DFT results

[r²SCAN] sodium uranyl tricarbonate (space group Cc, #9): energy distance from the lowest conduction band to the next = 0.00 eV, hole effective mass = 49 m_0, hole density-of-states effective mass = 27 m_0, hole effective density of states (Nv) at 300 K = 3.6e+21 cm^-3, energy offset between the first and second valence bands = 0.00 eV